{"compound": "gas-phase ion-pair formation e⁻ + TiCl3(dmp) → TiCl3⁻ + dmp⁺ (rearranged) + e⁻", "system": "dmp: 3-dimethylaminopropyl", "method": "r2SCAN-D4//ωB97X-D3(BJ)", "remark": "not checked against measurements", "thermochemical reaction threshold ΔE(0 K) [eV]": 6.06}
{"compound": "bismuth adatom on iron (100)", "method": "RPBE", "nearest-neighbor Fe distance at the lowest-energy site [Å]": 2.77, "height above the topmost atom of the clean surface at the most stable adsorption site [Å]": 1.75, "Bader charge at the lowest-energy site [e]": -0.30, "adatom local spin magnetic moment, magnitude, by Hirshfeld analysis at the energetically most favorable site [μB]": 0.08}
{"compound": "hexafluorobutadiene adsorbed on aminated monoclinic HfO2(001), with 3.8 bridging NH2 and 3.8 bridging OH per nm²", "system": "coverage 0.95 per nm², reacted: split into C4F5 (on O) and F (on Hf), 1 C-F bond opened", "method": "HSE06-D3//r2SCAN+rVV10", "remark": "not checked against measurements; the surface is metastable, as it has a lower form; other products may be lower", "reactive adsorption energy from the gas (negative if exothermic) [eV]": -2.11}
{"compound": "β-Ga₂O₃", "system": "complex of S at the O position and a native Ga interstitial, charge +3, on the Ga site with 4 O at 1.84 to 1.87 Å and the O site with 3 Ga at 1.84 to 1.94 Å, atom: Ga with 4 O at 1.75 to 1.90 Å and 1 Ga at 2.60 Å, part of the defect", "method": "PBEsol ΔSCF on r2SCAN geometries", "remark": "such values missed their lab check, which had only other elements", "Ga 2p binding energy minus its site-averaged value in the defect-free lattice [eV]": 1.65}
{"compound": "Zr diffusion in bulk hcp Ru", "method": "RPBE", "remark": "the same calculation in r2SCAN missed its lab check", "energy of substitutional Zr relative to the lowest-energy Zr configuration there [eV]": 0.00, "energy of the Zr–vacancy complex on Ru sites above the most stable Zr configuration there [eV]": 2.27}
{"compound": "Si nitride Si-N scission by H₃PO₄ (Si(NHSiH₃)₂(NH₂)-NH₂ cluster, aqueous phase)", "system": "3 additional explicit H₂O, etchant at 1 mol L⁻¹, associative reaction path", "method": "PBE0-D3(BJ)/SMD//B3LYP-D4", "remark": "this method missed its lab check; the change with temperature is unreliable; rough, as its top isn't a saddle; ωB97M-V's Si-N barriers are far below those from measured etch rates", "log10 of the per-bond transition state theory rate in s⁻¹ at 80 °C in 1 M etchant": 9.1}
{"compound": "cubic BN (F-43m) doped with O on 6.25% of the N sites (5.3×10²¹ cm⁻³)", "system": "neutral dopants arranged periodically, fixed undoped r2SCAN cell, without spin-orbit interaction", "method": "r²SCAN", "remark": "not checked against measurements; the mass is rough, as the band is strongly mixed", "relative band velocity at E_F (doped/undoped, with the dopant-array band-folding correction)": 0.99}
{"compound": "bilayer of a-HfO₂ on top of a-In₂O₃", "system": "In atom (bonded to 5 O at 2.06 to 2.19 Å; 3.3 Å from the defect's centre; 1.3 Å into the amorphous In2O3 from the interface) at an O vacancy with 2 La in place of 2 Hf beside it (charge 0; 1.6 Å into the amorphous HfO2 from the interface) in a stack", "method": "r2SCAN ΔSCF on HSE06 geometries", "remark": "atoms' shifts narrowly missed their lab check; one small model of the interface; includes a wider rearrangement of the stack", "ΔE_B(In 3d) relative to the same atom in the defect-free system [eV]": 0.27}
{"compound": "bare Cu(100) facet", "system": "reaction CoCp(CO)2 → Co(C5H5)(CO)* + CO* (dissociative adsorption), cell cross-section 1.01 nm² parallel to the surface", "method": "RPBE//r2SCAN+rVV10", "remark": "r2SCAN+rVV10 missed its lab check on barriers; a higher saddle may lie on the way; a structure isn't fully relaxed", "relative energy of the transition state (zero = separated reactants) [eV]": 0.62, "barrier for the reverse reaction [eV]": 0.32}
{"compound": "interstitial Ca in amorphous ZrO₂", "system": "in the +2 charge state, mean over the most stable site of each cell", "method": "r²SCAN", "remark": "a learned potential made the glass", "net Bader charge of Ca [e]": 1.56, "total spin magnetic moment [μB]": 0.0}
{"compound": "amorphous InZnO_x (In/Zn = 2/1)", "system": "In atom (with a share of the trapped electrons; neighbours O at 2.11, 2.22, 2.35 and 2.47 Å; nearest metal In at 2.85 Å; 1.99 Å from the defect) at an O vacancy holding one H (charge -1; as H on metal; the missing O was bonded to 3 In; nearest metals In at 1.9 Å, In at 2.0 Å, In at 2.7 Å, Zn at 3.0 Å and Zn at 3.1 Å)", "method": "r2SCAN ΔSCF", "remark": "not checked against measurements; a learned potential made the glass; it may ionize in a larger cell; metals trap two of the electrons, and in HSE06 such forms are almost never as stable as charge +1; without the cell's charged background, about 0.2 eV higher per unit of positive charge", "ΔE_B(In 3d) with respect to the pristine-film In average [eV]": -0.06}
{"compound": "anatase TiO₂(001) hydroxylated to 4.7 terminal OH groups/nm²", "system": "surface O atom (bonded to Ti, and to Si of the adsorbate; accepting an H bond from O; 0.1 Å above the adsorbate-free surface's top heavy atom) beside the adsorbed product of the step O-H* + SiH2Cl2 → O-SiH2Cl* + HCl, surface coverage 0.78 nm⁻²", "method": "PBEsol ΔSCF on r2SCAN+rVV10 geometries", "remark": "its lab check passed, but had no case like this; the real surface's full reconstruction is left out; the product may have lower forms", "O 1s binding energy (referenced to the vacuum level of the adsorbate-free surface, calibrated to one measured line) [eV]": 536.71, "O 1s binding energy shift relative to the substrate peak [eV]": 1.02}